First-principles data

wurtzite BeO (space group P63mc), Cu on Be's site | G₀W₀@r²SCAN + r²SCAN relaxation energies (remark: less sure for a partly filled d or f shell; the host's gap may be too narrow; not converged with the cell's size; not checked against measurements) | acceptor level (0/-) above E_v 5.41 eV
ZrO2 (space group P42/nmc), As on O's site | HSE06 (remark: the host's gap may be too narrow; not checked against measurements) | transition level (5+/+) above E_v 3.34 eV | transition level (5+/+) below E_c 2.40 eV | transition level (+/-) above E_v 3.72 eV | transition level (+/-) below E_c 2.02 eV